First-principles data

Q: What does HSE06 give for YAlCO (space group P63mc)?
A: The minimum optical phonon frequency ω_min at the Γ point (imaginary modes negative) is 106.9 cm-1.

Task: estimate the PBEsol result for Bi₂GeO₅ (space group Cmc2₁).
Answer: average high-frequency dielectric constant 5.433 and isotropically averaged refractive index n(λ → ∞) 2.331

Task: estimate the DD-r²SCANH result for ordered Mg₀.₅Zn₀.₅S (space group P4̄m2) ((001) in-plane biaxial strain of +2%).
Answer: computed minimum vertical band gap 4.329 eV

Task: estimate the r2SCAN result for CsBiTe₂ (cesium bismuth telluride) (space group R3m).
Answer: enthalpy of formation -0.73 eV/atom

Task: estimate the PBEsol result for Ta2WMoAs4 (space group Amm2).
Answer: Debye temperature from elastic constants 408.5 K

Task: estimate the PBEsol result for YLuGe₂O₇ (space group C2).
Answer: Debye temperature from elastic constants 398.5 K

Q: What does r2SCAN give for TaVIr₂O₈ (tantalum vanadium iridium oxide) (space group Immm) ((001) in-plane biaxial strain of -1%)?
A: The unit cell dimension a is 6.123 Å, the b-axis length is 6.381 Å, the c-axis length is 6.528 Å, the calculated density is 9.691 g/cm^3, the average nearest-neighbor distance is 1.955 Å and the distance from iridium to the closest atom in its first coordination shell is 1.975 Å.

Task: estimate the PET-OMat-S (machine-learned potential) result for Gd₂MnFe₂ intermetallic (space group Immm) (pressure: 5 GPa) (remark: without LO-TO splitting).
Answer: highest Γ-point phonon frequency 226 cm-1

Q: What does vdW-DF2 give for SbSBr (antimony sulfobromide) (space group C2/m) (pressure: 8 GPa) (remark: without LO-TO splitting)?
A: The highest Γ-point phonon frequency is 314 cm-1.

Q: What does PBEsol give for NaHS (sodium hydrosulfide) (space group P2₁/m)?
A: The volume per atom is 16.6 Å³/atom.

Q: What does r2SCAN give for HgBe3S2Se2 (space group Pmm2) (+1.6% biaxial strain in the (001) plane, other dimensions held)?
A: The minimum optical phonon frequency ω_min at the Γ point (imaginary modes negative) is 30.53 cm-1, the average high-frequency dielectric constant is 6.255 and the isotropically averaged refractive index n(λ → ∞) is 2.501.

Q: What does QSGW give for YIn₂GaN₄ (yttrium indium gallium nitride) (space group Pm)?
A: The computed energy band gap is 2.17 eV.